Q: What does r2SCAN+rVV10 give for F8 Ni1 Sn1 [P-1, triclinic] (temperature: 400, phases: crystal)?
A: The AIMD crystal volume at 400 K is 12.44 A^3/atom.